Computed values

The (100) surface of BaCo2Ge2 in I4/mmm (4.0 Å film) was studied in HSE06 (remark: doubtful: it includes the strain energy of another functional's geometry), where its surface energy equals 0.84 J/m2.

Within LDA, a neutral titanium vacancy (V_Ti) (14-fold site) in tetragonal Ti5Si3 in No. 140 (32-atom supercell) is found to have a density of states within about 0.4 eV of the Fermi level of 1.028 states/eV per atom.

Within PBEsol, hexagonal ZrTi6Sb6 in No. 191 is found to have a density of states within about 0.4 eV of the Fermi level of 0.600 states/eV per atom, a shear modulus (Hill average) of 76.24 GPa, a Young's modulus (Hill average) of 186.5 GPa, an elastic constant C11 of 214.6 GPa, an elastic constant C12 of 62.54 GPa and an elastic constant C13 of 54.34 GPa.

Within PET-OMat-S+D3(BJ) (machine-learned potential), a neutral tellurium vacancy (V_Te) (site 1 of 6) in rhombohedral Zn7SeTe6 in No. 160 (42 atoms per supercell, pure elements as reference) is found to have a formation energy of 3.09 eV.

Within PBEsol+DMFT, tetragonal La2Mn3ZnGe4 in No. 115 is found to have a largest lasting moment of a d shell in the paramagnet of 3.081 μB and a largest instantaneous moment of a d shell of 3.316 μB.

monoclinic Fe2Ni5(100) surface in No. 15 (d_slab = 10.9 Å) was studied in PBEsol+DMFT, where its largest lasting moment of a d shell in the paramagnet equals 2.464 μB and its largest instantaneous moment of a d shell equals 2.712 μB.

Within r²SCAN, a substitutional hafnium impurity at the aluminum site (Hf_Al) in B2 CoAl in No. 221 (x_Hf = 12.5%) is found to have a density of states within about 0.4 eV of the Fermi level of 0.380 states/eV per atom, a spin polarisation near the Fermi level of 51.98 % and a largest spin moment on one atom of 0.366 μB.

Within LDA, a substitutional silicon impurity at the tin site (Si_Sn) in tetragonal MgAg2SnTe4 in No. 82 (1 in every 5 substituted) (remark: doubtful: it includes the strain energy of another functional's geometry) is found to have a substitution energy of 0.33 eV.

Within HSE06, cubic IrPt3(111) surface in No. 221 (d_slab = 13.5 Å) (remark: doubtful) is found to have a density of states within about 0.2 eV of the Fermi level of 1.129 states/eV per atom.

Within HSEsol, monoclinic Mg3Hf2TiN6 in No. 12 (remark: doubtful) is found to have a mean electron effective mass of 0.41 m_e.

The (010) surface of PdGa3Sn in P21/m (5.8 Å film) was studied in r²SCAN, where its work function equals 4.49 eV.

Within SCAN+rVV10, hexagonal Be3N2(10-10) surface (d_slab = 7.4 Å) (remark: doubtful: it includes the strain energy of another functional's geometry) is found to have a surface energy of 2.02 J/m2.

Within HSE06, the (11-20) surface of SrVZnF6 in P312 (8.1 Å film) is found to have a surface energy of 0.60 J/m2.

Within PBEsol, hexagonal ZrTi5 in No. 189 is found to have a volume of 17.7 Å³/atom.

monoclinic TaNb2MoW2 in No. 12 was studied in PET-MAD-S 1.6 (machine-learned potential), where its transverse speed of sound in a polycrystal equals 2.218 km/s and its elastic Debye temperature equals 288.7 K.

Within MACE-MPA-0 (machine-learned potential), orthorhombic Ca2In3(100) surface in No. 43 (d_slab = 5.4 Å) is found to have a surface energy of 0.61 J/m2.